{"compound": "non-crystalline Ga-Zn oxide of metal composition Ga:Zn = 5:1", "system": "O atom (bonded to 2 Ga and 2 Zn; 3.74 Å from the defect) at interstitial H (charge -1; as H on metal; nearest metals Zn at 1.7 Å, Ga at 1.7 Å, Zn at 2.8 Å, Ga at 3.1 Å and Ga at 3.1 Å)", "method": "r²SCAN", "remark": "not checked against measurements; a learned potential made the glass; usually not the lowest form at this charge; without the cell's charged background, about 0.2 eV higher per unit of positive charge; with the core hole its sign may differ", "initial-state O 1s core-level binding energy shift relative to the O average in the defect-free film [eV]": 0.22, "initial-state O 1s core-level shift (CLS) from the same atom's binding energy in the pristine structure [eV]": -0.18}
{"compound": "gaseous Ag(dmae)", "system": "name: (2-dimethylaminoethoxo)silver", "method": "PBE0-D3(BJ)//ωB97X-D3(BJ)", "remark": "not checked against measurements; the ion is at best metastable", "adiabatic IE [eV]": 7.08}
{"compound": "ordered Hf0.5Zr0.5O2", "space_group": "Pc, monoclinic", "system": "substitutional N impurity at the O site adjacent to a substitutional N impurity at the O site (N_O–N_O), polar orthorhombic phase, Hf and Zr in alternate (001) planes, charge -1, spin 1/2, on the O site with 2 Hf and 1 Zr at a mean 2.11 Å and the O site with 2 Hf and 2 Zr at a mean 2.19 Å, about C1 symmetry, nucleus: Zr with 5 O at 2.06 to 2.29 Å and 2 N at 2.09 to 2.21 Å, 2.21 Å from the atom with the most spin", "method": "HSE06", "remark": "this charge is never the stable one; the isotropic part lacks core polarization", "⁹¹Zr anisotropic hyperfine coupling constant b (A∥ = a + 2b) [MHz]": -0.24}
{"compound": "hydroxylated α-Al2O3(0001) slab carrying 15.3 bridging OH groups per square nanometer of surface", "system": "O atom (in a molecule with no bond to the surface; bonded to H and P; donating an H bond to O; one of 2 alike) of intact adsorbed BuPO3H2, areal coverage of 0.73 per square nanometer", "method": "r2SCAN+rVV10", "d_O-H [angstrom]": 1.03, "d_O-P [angstrom]": 1.57, "H···O distance of the donated hydrogen bond [angstrom]": 1.54, "height above the topmost non-hydrogen atom of the adsorbate-free surface [angstrom]": 2.4}